Relaxed structures from a DFT study of these cases:
- an S vacancy with added F near the interface of amorphous Al2O3 on monolayer MoS2
- an S vacancy near the interface of amorphous Al2O3 on monolayer MoS2

They can include metastable forms and reference structures, such as a clean host or a free molecule. Learned potentials proposed many of the starting structures, and made any amorphous part.

A periodic cell (Al60FH8Mo16O94S31, charge -4, net moment 1 μB), relaxed in r2SCAN+rVV10:
210
Lattice="12.6898 0 0 0 10.9897 0 0 0 19.6064" pbc="T T T"
S 2.331 4.433 1.524
S 0.675 7.202 1.491
S 3.893 7.204 1.479
S 2.27 9.979 1.501
S 5.514 9.952 1.538
S 3.902 1.721 1.582
S 7.068 1.699 1.603
S 10.22 1.691 1.617
S 8.653 4.428 1.624
S 11.82 4.454 1.585
S 10.188 7.181 1.594
S 8.617 9.909 1.615
S 11.754 9.888 1.571
S 0.654 1.719 1.676
S 5.52 4.549 1.715
S 6.966 7.1 1.733
Mo 2.301 6.327 2.986
Mo 3.871 9.023 2.983
Mo 2.304 0.779 3.117
Mo 5.471 0.775 3.137
Mo 0.758 3.616 3.144
Mo 11.827 6.304 3.115
Mo 0.695 9.01 3.083
Mo 11.773 0.663 3.162
Mo 8.627 0.756 3.17
Mo 3.903 3.543 3.155
Mo 7.122 3.487 3.2
Mo 10.252 3.55 3.168
Mo 8.688 6.222 3.193
Mo 7.041 9.007 3.175
Mo 10.216 8.999 3.169
Mo 5.223 6.392 3.308
S 0.809 7.203 4.644
S 2.329 9.854 4.611
S 0.692 1.7 4.668
S 3.872 1.685 4.675
S 10.252 1.69 4.711
S 5.489 4.428 4.739
S 11.86 4.501 4.673
S 2.363 4.571 4.666
S 7.06 7.16 4.75
S 10.26 7.183 4.73
S 5.396 9.871 4.665
S 8.624 9.915 4.733
S 11.838 9.869 4.725
S 7.048 1.647 4.752
S 8.683 4.416 4.758
F 4.324 6.91 5.122
H 2.044 10.745 6.525
H 8.199 7.074 6.74
H 8.715 1.518 6.889
H 3.087 2.317 7.235
O 11.266 3.503 7.331
O 2.148 2.649 7.372
O 2.15 10.944 7.48
O 9.206 1.526 7.722
O 11.594 6.543 7.739
O 8.446 6.934 7.684
O 10.45 9.149 7.748
O 12.197 0.657 7.82
O 4.656 2.076 7.816
Al 10.957 1.959 7.936
O 0.653 8.896 7.9
O 3.862 4.841 8.037
O 6.647 4.565 8.065
Al 11.951 4.829 8.134
O 1.016 5.338 8.06
Al 10.156 7.52 8.149
Al 1.179 1.356 8.22
Al 11.912 9.889 8.204
Al 2.234 4.131 8.35
Al 0.67 7.131 8.259
O 2.656 7.601 8.31
Al 5.231 3.639 8.362
Al 2.4 9.395 8.421
O 4.485 9.936 8.415
Al 7.082 6.117 8.571
O 5.58 7.18 8.562
Al 5.115 0.636 8.664
Al 3.928 6.47 8.676
O 6.771 1.097 9.159
O 0.406 2.759 9.252
Al 5.457 8.768 9.331
Al 8.52 1.446 9.385
O 2.198 1.124 9.687
O 10.578 1.938 9.727
O 11.516 4.736 9.876
O 10.04 7.169 9.873
O 0.159 7.29 9.999
O 11.959 9.955 10.026
O 2.633 3.846 10.056
O 9.234 0.01 10.166
O 5.224 3.453 10.189
O 6.802 9.366 10.246
O 2.074 9.666 10.22
O 7.522 6.223 10.302
O 4.77 0.591 10.482
O 3.688 6.204 10.466
Al 1.634 2.538 10.594
O 7.95 2.587 10.643
Al 11.742 3.061 10.608
Al 11.463 6.319 10.703
Al 10.985 0.277 10.754
Al 6.136 1.961 10.831
Al 3.043 0.169 10.906
O 4.567 8.618 10.85
Al 0.487 8.834 10.872
Al 3.968 4.506 11.069
Al 8.131 10.086 11.115
Al 8.884 7.123 11.286
O 12.376 1.215 11.379
Al 3.351 7.588 11.574
Al 5.536 9.971 11.729
O 0.501 3.327 11.804
Al 6.772 5.622 11.771
O 9.104 8.811 11.824
O 6.97 0.181 12.013
O 10.521 3.452 12.021
O 2.495 1.703 12.095
Al 8.781 3.136 12.057
O 10.165 6.172 12.072
O 1.692 7.939 12.103
O 5.244 5.008 12.31
O 12.502 5.726 12.257
O 11.994 8.457 12.333
O 3.816 10.379 12.386
O 10.484 10.826 12.499
O 5.775 2.307 12.611
O 2.833 4.397 12.585
O 7.639 4.326 12.657
O 7.688 6.802 12.726
Al 0.615 1.643 12.838
Al 10.477 9.123 13.027
Al 0.965 4.478 13.082
Al 10.898 4.892 13.056
Al 0.405 7.192 13.122
O 8.725 1.823 13.201
O 3.955 7.171 13.239
O 6.126 9.034 13.169
Al 6.991 1.266 13.611
Al 3.129 2.735 13.61
O 1.282 0.072 13.658
Al 10.234 1.08 13.692
Al 5.972 3.838 13.717
Al 3.025 10.832 13.826
Al 3.396 5.609 13.956
O 11.913 1.587 14.081
O 1.401 2.887 14.12
Al 8.062 5.714 14.071
O 1.539 5.895 14.119
Al 4.835 8.4 14.157
O 12.13 4.37 14.311
O 9.579 4.762 14.281
O 4.216 3.922 14.521
O 9.392 8.643 14.458
O 3.647 1.289 14.608
O 12.075 7.175 14.667
O 6.781 2.628 14.808
O 6.501 5.272 14.761
Al 7.413 9.167 14.752
O 6.873 10.921 14.799
O 3.584 9.518 14.887
O 11.609 9.789 14.894
Al 0.19 10.966 15.036
O 9.692 0.474 15.207
Al 12.523 2.841 15.391
O 5.951 8.303 15.503
Al 12.672 5.653 15.671
O 3.693 6.041 15.683
O 8.401 6.554 15.691
Al 10.035 7.161 15.768
Al 9.816 4.363 16.027
Al 12.482 8.393 15.988
O 1.117 9.598 16.012
Al 9.98 9.84 16.014
O 0.457 1.286 16.224
O 10.726 2.844 16.235
Al 4.003 1.426 16.367
Al 4.175 4.447 16.44
O 10.925 5.695 16.369
O 8.194 9.641 16.406
O 0.596 4.128 16.508
Al 6.977 5.497 16.549
Al 2.814 9.554 16.482
Al 6.9 2.758 16.579
O 0.918 6.985 16.64
Al 6.993 0.025 16.661
Al 9.77 1.42 16.694
O 8.23 4.132 16.744
O 5.655 1.315 16.842
O 3.221 2.939 16.767
O 10.836 8.371 16.751
O 5.774 4.1 16.988
Al 2.634 6.67 16.992
O 8.073 1.456 17.128
O 2.921 0.206 17.151
Al 5.509 8.107 17.206
O 3.58 8.183 17.29
O 10.512 0.014 17.451
Al 1.889 3.749 17.637
O 6.229 6.647 17.614
Al 1.283 0.789 17.695
O 5.911 9.792 17.73
O 2.889 5.162 17.836
H 11.292 10.834 18.025
O 0.288 10.614 18.452
O 1.397 2.338 18.576
H 5.699 10.074 18.639
H 0.328 10.318 19.371
H 1.097 2.266 19.543

A periodic cell (Al60FH8Mo16O94S31, charge -4, net moment 1 μB), relaxed in r2SCAN+rVV10:
210
Lattice="12.6898 0 0 0 10.9897 0 0 0 19.6064" pbc="T T T"
S 5.225 4.569 1.429
S 6.843 7.381 1.442
S 6.788 1.85 1.505
S 3.614 1.851 1.502
S 9.955 1.877 1.533
S 2.028 4.613 1.459
S 8.388 4.616 1.502
S 11.557 4.631 1.524
S 0.486 7.374 1.54
S 3.621 7.364 1.458
S 9.967 7.378 1.508
S 5.213 10.121 1.468
S 8.38 10.114 1.523
S 11.5 10.086 1.482
S 0.373 1.908 1.629
S 2.052 10.079 1.559
Mo 5.237 6.427 2.897
Mo 3.626 3.711 3.031
Mo 6.789 3.697 3.04
Mo 8.373 6.452 3.042
Mo 6.775 9.19 3.048
Mo 11.476 0.839 3.107
Mo 5.201 0.93 3.065
Mo 2.034 0.969 3.068
Mo 8.361 0.955 3.076
Mo 9.958 3.728 3.077
Mo 0.501 3.804 3.112
Mo 2.117 6.378 3.056
Mo 11.541 6.461 3.061
Mo 0.354 9.235 3.091
Mo 3.734 9.156 3.055
Mo 9.975 9.204 3.093
S 2.064 10.083 4.549
S 0.41 1.881 4.619
S 3.622 1.877 4.594
S 6.768 1.878 4.627
S 9.938 1.893 4.636
S 8.355 4.629 4.612
S 5.18 4.693 4.562
S 11.543 4.666 4.623
S 0.488 7.347 4.578
S 6.702 7.342 4.583
S 9.941 7.358 4.635
F 3.178 7.628 4.576
S 8.346 10.101 4.628
S 2.126 4.643 4.694
S 5.23 10.08 4.671
S 11.519 10.082 4.729
H 2.108 10.687 6.534
H 8.352 6.955 6.742
H 8.889 1.501 6.889
H 3.129 2.274 7.203
O 11.365 3.448 7.338
O 2.201 2.597 7.384
O 2.238 10.883 7.494
O 9.329 1.472 7.749
O 8.522 6.86 7.699
O 4.729 2.019 7.827
O 11.659 6.496 7.756
O 10.517 9.098 7.786
O 12.288 0.599 7.854
O 0.725 8.844 7.921
Al 11.076 1.92 7.996
O 6.696 4.516 8.063
O 3.919 4.788 8.063
Al 12.019 4.785 8.15
O 1.083 5.291 8.091
Al 1.27 1.29 8.244
Al 10.228 7.47 8.184
Al 11.983 9.836 8.235
Al 0.738 7.082 8.286
O 2.729 7.544 8.338
Al 5.29 3.58 8.386
Al 2.288 4.07 8.382
Al 2.475 9.34 8.444
O 4.567 9.877 8.437
Al 7.147 6.055 8.591
O 5.643 7.12 8.584
Al 5.193 0.58 8.675
Al 3.989 6.408 8.731
O 6.853 1.038 9.168
O 0.486 2.703 9.276
Al 8.6 1.384 9.396
Al 5.535 8.711 9.356
O 2.285 1.069 9.708
O 10.671 1.887 9.772
O 11.59 4.686 9.895
O 10.111 7.112 9.902
O 0.23 7.238 10.024
O 2.707 3.784 10.084
O 12.036 9.899 10.056
O 5.301 3.394 10.209
O 2.152 9.612 10.243
O 9.319 10.947 10.189
O 7.595 6.161 10.319
O 6.886 9.302 10.269
O 4.854 0.535 10.498
O 3.757 6.143 10.508
Al 1.709 2.472 10.624
Al 11.826 3.02 10.643
O 8.033 2.527 10.658
Al 11.539 6.265 10.734
Al 11.072 0.226 10.787
Al 3.128 0.112 10.928
Al 6.217 1.899 10.851
O 4.647 8.557 10.875
Al 0.565 8.781 10.902
Al 4.043 4.441 11.101
Al 8.216 10.03 11.136
Al 8.959 7.07 11.316
O 12.479 1.151 11.404
Al 3.431 7.534 11.61
O 0.58 3.274 11.831
Al 6.852 5.558 11.791
Al 5.62 9.91 11.755
O 9.186 8.758 11.853
O 7.051 0.124 12.031
O 10.601 3.401 12.048
O 2.578 1.647 12.12
Al 8.863 3.075 12.076
O 10.242 6.117 12.101
O 1.771 7.886 12.13
O 5.325 4.944 12.333
O 12.579 5.67 12.284
O 12.074 8.4 12.362
O 3.899 10.325 12.407
O 10.568 10.775 12.527
O 5.86 2.248 12.632
O 2.912 4.337 12.614
O 7.723 4.266 12.677
O 7.763 6.742 12.746
Al 0.699 1.584 12.87
Al 1.043 4.422 13.112
Al 10.976 4.838 13.087
Al 10.56 9.072 13.062
O 8.807 1.764 13.222
Al 0.485 7.135 13.152
O 6.208 8.977 13.193
O 4.038 7.113 13.269
Al 7.073 1.209 13.635
Al 3.209 2.679 13.638
O 1.366 0.015 13.684
Al 10.314 1.025 13.725
Al 6.052 3.778 13.743
Al 3.11 10.775 13.849
Al 3.476 5.551 13.987
O 11.993 1.533 14.105
O 1.48 2.83 14.148
Al 8.142 5.657 14.094
O 1.62 5.841 14.141
Al 4.922 8.341 14.186
O 12.21 4.314 14.34
O 9.658 4.706 14.31
O 4.296 3.863 14.548
O 9.466 8.591 14.486
O 3.731 1.233 14.631
O 12.154 7.114 14.696
O 6.863 2.57 14.832
O 6.582 5.214 14.782
Al 7.5 9.11 14.782
O 6.96 10.864 14.824
O 3.672 9.462 14.908
O 11.685 9.729 14.912
Al 0.273 10.9 15.061
O 9.775 0.42 15.241
Al 12.604 2.781 15.421
O 6.039 8.242 15.527
Al 0.059 5.594 15.704
O 3.77 5.983 15.712
O 8.477 6.499 15.714
Al 10.111 7.103 15.8
Al 12.563 8.331 16.017
O 1.202 9.529 16.018
Al 10.06 9.784 16.045
Al 9.895 4.305 16.056
O 0.536 1.222 16.247
O 10.807 2.787 16.266
Al 4.083 1.371 16.392
O 11.001 5.638 16.399
O 8.274 9.585 16.438
O 0.676 4.071 16.536
Al 4.249 4.39 16.476
Al 2.895 9.495 16.501
Al 6.98 2.7 16.605
Al 7.052 5.439 16.572
Al 9.852 1.364 16.731
O 0.998 6.924 16.67
Al 7.074 10.959 16.689
O 3.294 2.879 16.799
O 8.307 4.076 16.768
O 10.916 8.315 16.777
O 5.736 1.259 16.865
O 5.852 4.042 17.01
Al 2.716 6.614 17.024
O 3.004 0.148 17.169
O 8.153 1.401 17.157
Al 5.59 8.053 17.231
O 3.663 8.127 17.31
O 10.601 10.945 17.478
O 6.3 6.586 17.636
Al 1.367 0.731 17.72
Al 1.964 3.694 17.675
O 5.983 9.742 17.747
O 2.978 5.101 17.861
H 11.335 10.755 18.098
O 0.4 10.529 18.473
O 1.462 2.277 18.601
H 5.688 10.063 18.619
H 0.58 10.198 19.364
H 1.029 2.251 19.524

A periodic cell (Al60FH8Mo16O94S31, charge -3), relaxed in r2SCAN+rVV10:
210
Lattice="12.6898 0 0 0 10.9897 0 0 0 19.6064" pbc="T T T"
S 3.693 7.218 1.302
S 5.247 4.446 1.396
S 6.887 7.28 1.399
S 6.805 1.735 1.485
S 3.629 1.773 1.5
S 9.981 1.761 1.53
S 8.411 4.502 1.485
S 11.574 4.523 1.528
S 0.499 7.252 1.536
S 9.999 7.283 1.498
S 5.116 9.962 1.544
S 8.388 10.017 1.497
S 11.548 10.01 1.55
S 0.438 1.79 1.602
S 2.008 4.624 1.572
S 2.096 9.996 1.565
Mo 5.268 6.331 2.817
Mo 3.657 3.629 3.02
Mo 6.807 3.584 3.021
Mo 8.399 6.351 3.023
Mo 6.802 9.063 3.019
Mo 8.374 0.844 3.066
Mo 11.555 0.845 3.11
Mo 2.062 0.902 3.087
Mo 5.213 0.87 3.059
Mo 0.435 3.616 3.121
Mo 9.977 3.608 3.07
Mo 11.54 6.348 3.069
Mo 2.216 6.557 3.083
Mo 3.554 8.813 3.079
Mo 0.449 9.094 3.088
Mo 9.96 9.1 3.082
S 5.204 4.62 4.524
S 6.711 7.233 4.541
S 3.656 1.816 4.601
S 6.79 1.776 4.626
S 9.955 1.775 4.628
S 8.366 4.523 4.595
S 2.106 4.637 4.594
S 11.544 4.557 4.628
S 9.947 7.267 4.628
S 5.152 9.923 4.574
S 2.053 10.016 4.614
S 8.341 9.994 4.616
S 0.467 1.774 4.675
S 0.449 7.266 4.652
S 11.556 9.997 4.654
F 3.217 7.503 4.766
H 2.038 10.687 6.567
H 8.355 6.957 6.755
H 8.869 1.533 6.918
H 3.153 2.287 7.261
O 11.37 3.464 7.335
O 2.21 2.616 7.387
O 2.227 10.904 7.508
O 8.525 6.875 7.71
O 9.33 1.504 7.765
O 4.724 2.043 7.823
O 11.654 6.506 7.757
O 10.527 9.109 7.76
O 12.283 0.618 7.853
O 0.724 8.862 7.919
Al 11.08 1.946 8.022
O 6.692 4.54 8.054
O 3.919 4.811 8.062
O 1.082 5.308 8.085
Al 12.02 4.798 8.166
Al 10.232 7.488 8.197
Al 11.982 9.853 8.247
Al 1.266 1.315 8.257
Al 0.739 7.1 8.294
O 2.727 7.565 8.345
Al 5.29 3.603 8.395
Al 2.29 4.092 8.388
O 4.566 9.903 8.437
Al 2.473 9.36 8.459
Al 7.144 6.074 8.606
O 5.643 7.143 8.585
Al 5.188 0.607 8.688
Al 3.989 6.43 8.739
O 6.849 1.068 9.167
O 0.477 2.724 9.278
Al 8.596 1.408 9.413
Al 5.533 8.735 9.359
O 2.287 1.097 9.712
O 10.666 1.911 9.787
O 11.586 4.704 9.905
O 10.111 7.14 9.911
O 0.226 7.259 10.027
O 2.704 3.807 10.088
O 12.029 9.918 10.06
O 5.299 3.416 10.213
O 2.145 9.638 10.249
O 9.316 10.966 10.194
O 7.593 6.181 10.329
O 6.883 9.327 10.272
O 4.849 0.562 10.503
O 3.758 6.163 10.512
Al 1.705 2.496 10.63
O 8.027 2.551 10.669
Al 11.82 3.04 10.662
Al 11.537 6.287 10.744
Al 11.069 0.244 10.798
Al 3.124 0.138 10.937
Al 6.215 1.921 10.864
O 4.642 8.581 10.875
Al 0.562 8.801 10.91
Al 4.041 4.463 11.108
Al 8.211 10.052 11.143
Al 8.955 7.093 11.326
O 12.477 1.172 11.409
Al 3.43 7.556 11.614
O 0.577 3.295 11.836
Al 6.848 5.583 11.803
Al 5.616 9.932 11.759
O 9.181 8.781 11.863
O 7.045 0.151 12.033
O 2.573 1.666 12.126
Al 8.858 3.099 12.088
O 10.597 3.421 12.06
O 10.238 6.138 12.106
O 1.769 7.906 12.132
O 5.321 4.967 12.341
O 12.578 5.693 12.288
O 12.071 8.421 12.365
O 3.897 10.345 12.41
O 10.567 10.795 12.534
O 5.854 2.272 12.641
O 2.91 4.356 12.619
O 7.718 4.29 12.689
O 7.761 6.767 12.756
Al 0.699 1.603 12.875
Al 1.041 4.444 13.116
Al 10.972 4.862 13.095
Al 10.558 9.091 13.067
O 8.802 1.784 13.231
Al 0.485 7.157 13.155
O 6.207 9 13.196
O 4.036 7.135 13.271
Al 7.069 1.23 13.641
Al 3.209 2.7 13.642
O 1.364 0.035 13.694
Al 10.31 1.046 13.729
Al 6.053 3.801 13.749
Al 3.108 10.795 13.852
Al 3.475 5.573 13.988
O 11.991 1.551 14.111
Al 8.138 5.682 14.105
O 1.619 5.862 14.147
O 1.479 2.851 14.152
Al 4.921 8.362 14.187
O 12.207 4.337 14.342
O 9.655 4.732 14.318
O 9.467 8.61 14.495
O 3.733 1.253 14.633
O 4.298 3.887 14.552
O 12.156 7.14 14.7
O 6.86 2.591 14.842
O 6.579 5.235 14.795
Al 7.499 9.13 14.785
O 6.959 10.884 14.83
O 3.665 9.479 14.911
O 11.687 9.75 14.921
Al 0.266 10.93 15.066
O 9.777 0.439 15.247
Al 12.598 2.808 15.418
O 6.039 8.26 15.529
Al 0.059 5.622 15.701
O 3.772 6.005 15.716
O 8.475 6.522 15.728
Al 10.109 7.128 15.808
Al 12.562 8.357 16.018
Al 9.896 4.33 16.062
O 1.192 9.569 16.056
Al 10.059 9.804 16.051
O 0.531 1.252 16.253
O 10.808 2.811 16.27
Al 4.094 1.392 16.387
O 11.003 5.664 16.405
O 8.274 9.605 16.446
O 0.671 4.098 16.532
Al 4.265 4.412 16.463
Al 2.896 9.517 16.502
Al 6.985 2.724 16.613
Al 7.057 5.464 16.583
Al 9.854 1.387 16.73
O 1 6.951 16.674
Al 7.078 10.982 16.691
O 3.305 2.904 16.788
O 8.312 4.099 16.782
O 10.917 8.338 16.787
O 5.74 1.28 16.879
O 5.858 4.064 17.026
Al 2.717 6.636 17.024
O 3.014 0.171 17.176
O 8.157 1.423 17.167
Al 5.589 8.071 17.229
O 3.663 8.151 17.316
O 10.6 10.972 17.49
Al 1.974 3.724 17.638
Al 1.379 0.758 17.706
O 6.303 6.61 17.653
O 5.985 9.76 17.751
O 2.974 5.127 17.872
H 11.35 10.795 18.095
O 0.395 10.614 18.526
O 1.497 2.315 18.588
H 5.65 10.091 18.601
H 0.617 10.243 19.389
H 1.044 2.288 19.478

A periodic cell (Al60FH8Mo16O94S31, charge -3), relaxed in r2SCAN+rVV10:
210
Lattice="12.6898 0 0 0 10.9897 0 0 0 19.6064" pbc="T T T"
S 3.571 7.267 1.328
S 1.978 4.499 1.419
S 0.344 7.341 1.386
S 3.624 1.823 1.522
S 6.773 1.834 1.538
S 9.933 1.811 1.548
S 11.507 4.557 1.497
S 9.894 7.33 1.521
S 8.331 10.058 1.549
S 11.493 10.066 1.534
S 0.408 1.79 1.584
S 8.347 4.568 1.551
S 5.216 4.672 1.583
S 6.73 7.292 1.587
S 2.153 10.01 1.594
S 5.164 10.038 1.571
Mo 1.962 6.404 2.818
Mo 3.584 3.683 3.039
Mo 11.525 6.414 3.023
Mo 0.42 9.108 3.024
Mo 2.036 0.926 3.09
Mo 5.19 0.945 3.096
Mo 8.344 0.9 3.105
Mo 11.525 0.887 3.106
Mo 6.79 3.647 3.117
Mo 0.416 3.659 3.06
Mo 9.947 3.658 3.088
Mo 8.376 6.379 3.108
Mo 5.021 6.578 3.116
Mo 3.725 8.852 3.114
Mo 6.775 9.146 3.127
Mo 9.936 9.151 3.101
S 2.034 4.696 4.537
S 0.525 7.29 4.542
S 9.95 1.823 4.642
S 3.604 1.866 4.615
S 11.548 4.614 4.595
S 5.135 4.657 4.62
S 9.977 7.314 4.64
S 2.087 9.959 4.563
S 11.572 10.029 4.634
S 0.441 1.828 4.652
S 6.766 1.824 4.683
S 8.372 4.562 4.668
S 6.794 7.313 4.704
S 5.187 10.082 4.678
S 8.359 10.061 4.676
F 4.02 7.542 4.802
H 2.058 10.673 6.538
H 8.289 7.067 6.766
H 8.87 1.519 6.907
H 3.155 2.287 7.247
O 11.372 3.46 7.315
O 2.211 2.613 7.37
O 2.231 10.896 7.48
O 11.656 6.506 7.737
O 8.511 6.9 7.703
O 10.531 9.107 7.743
O 12.287 0.613 7.833
O 9.333 1.497 7.753
O 4.722 2.036 7.809
O 0.727 8.856 7.902
Al 11.084 1.941 8.005
O 6.691 4.536 8.039
O 3.912 4.801 8.053
Al 12.018 4.797 8.145
O 1.082 5.303 8.071
Al 1.271 1.307 8.235
Al 10.229 7.487 8.178
Al 11.987 9.848 8.231
Al 0.742 7.095 8.284
O 2.726 7.556 8.326
Al 5.288 3.597 8.378
Al 2.283 4.081 8.384
Al 2.481 9.354 8.441
O 4.556 9.893 8.428
Al 7.143 6.071 8.589
O 5.639 7.135 8.574
Al 5.187 0.598 8.67
Al 3.988 6.421 8.723
O 6.849 1.058 9.15
O 0.484 2.718 9.26
Al 5.53 8.726 9.345
Al 8.595 1.398 9.396
O 2.289 1.083 9.692
O 10.676 1.902 9.771
O 11.589 4.699 9.886
O 10.114 7.129 9.892
O 0.229 7.252 10.014
O 12.032 9.909 10.043
O 2.704 3.792 10.08
O 5.301 3.409 10.197
O 2.148 9.627 10.233
O 9.32 10.96 10.179
O 7.595 6.17 10.313
O 6.882 9.321 10.254
O 4.851 0.556 10.487
O 3.754 6.154 10.498
Al 1.704 2.479 10.617
Al 11.825 3.036 10.644
O 8.03 2.54 10.654
Al 11.539 6.279 10.728
Al 11.075 0.238 10.781
Al 6.215 1.914 10.846
Al 3.128 0.127 10.92
O 4.644 8.569 10.863
Al 0.565 8.793 10.897
Al 4.042 4.453 11.094
Al 8.213 10.043 11.124
Al 8.957 7.081 11.307
O 12.49 1.157 11.392
Al 3.431 7.546 11.601
Al 5.62 9.92 11.746
O 0.579 3.284 11.822
Al 6.851 5.571 11.788
O 9.182 8.77 11.841
O 7.048 0.139 12.018
O 10.601 3.412 12.042
O 2.576 1.653 12.11
Al 8.862 3.088 12.072
O 10.242 6.129 12.09
O 1.771 7.898 12.12
O 5.324 4.957 12.326
O 12.58 5.682 12.274
O 12.072 8.409 12.349
O 3.902 10.337 12.394
O 10.572 10.785 12.517
O 5.858 2.262 12.626
O 2.913 4.345 12.607
O 7.722 4.278 12.674
O 7.765 6.755 12.74
Al 0.704 1.59 12.862
Al 10.556 9.079 13.044
Al 1.045 4.432 13.102
Al 10.978 4.851 13.079
Al 0.485 7.146 13.141
O 8.808 1.773 13.215
O 6.211 8.988 13.181
O 4.039 7.123 13.257
Al 7.073 1.219 13.625
Al 3.214 2.688 13.627
O 1.37 0.021 13.681
Al 10.316 1.034 13.715
Al 6.058 3.79 13.735
Al 3.114 10.783 13.837
Al 3.479 5.561 13.973
O 11.997 1.538 14.096
O 1.484 2.837 14.139
Al 8.144 5.67 14.088
O 1.621 5.851 14.135
Al 4.927 8.348 14.172
O 12.213 4.323 14.328
O 9.661 4.72 14.302
O 4.303 3.874 14.539
O 9.47 8.604 14.475
O 3.738 1.241 14.618
O 12.154 7.126 14.688
O 6.865 2.58 14.826
O 6.586 5.225 14.781
Al 7.506 9.118 14.769
O 6.965 10.873 14.813
O 3.671 9.465 14.895
O 11.694 9.736 14.911
Al 0.272 10.915 15.052
O 9.784 0.427 15.234
Al 12.605 2.793 15.406
O 6.045 8.248 15.514
Al 0.066 5.607 15.688
O 3.78 5.993 15.7
O 8.486 6.511 15.709
Al 10.123 7.111 15.789
Al 9.902 4.316 16.046
Al 12.567 8.345 16.006
O 1.2 9.555 16.044
Al 10.065 9.789 16.032
O 0.534 1.233 16.242
O 10.814 2.797 16.257
Al 4.099 1.38 16.372
Al 4.27 4.399 16.449
O 11.011 5.647 16.394
O 8.28 9.595 16.431
O 0.68 4.082 16.521
Al 2.904 9.502 16.487
Al 6.991 2.714 16.597
Al 7.065 5.454 16.568
Al 9.86 1.374 16.717
O 1.006 6.938 16.658
Al 7.084 10.972 16.673
O 3.312 2.89 16.778
O 8.318 4.088 16.767
O 10.92 8.324 16.773
O 5.747 1.269 16.863
O 5.864 4.055 17.012
Al 2.724 6.622 17.007
O 3.023 0.155 17.159
O 8.164 1.412 17.152
Al 5.598 8.059 17.215
O 3.671 8.136 17.302
O 10.61 10.958 17.475
Al 1.98 3.708 17.633
O 6.32 6.603 17.641
Al 1.384 0.73 17.691
O 5.991 9.75 17.735
O 2.981 5.114 17.856
H 11.337 10.771 18.099
O 0.423 10.581 18.532
O 1.501 2.287 18.57
H 5.659 10.088 18.582
H 0.672 10.217 19.39
H 1.038 2.267 19.454
